Computed values

low-density amorphous InGaZnO<sub>4</sub> (4.75 g/cm³), Ga atom (bonded to 4 O; 4.00 Å from the defect) at an O vacancy holding one H (charge +1; as H on metal; the missing O was bonded to 3 In; nearest metals In at 2.0 Å, In at 2.2 Å, In at 2.3 Å, Ga at 3.2 Å and Zn at 3.6 Å) by r²SCAN (remark: such values missed their lab check; a learned potential made the glass) -> ⁷¹Ga C_Q 11.3 MHz, quadrupolar asymmetry parameter η<sub>Q</sub> 0.65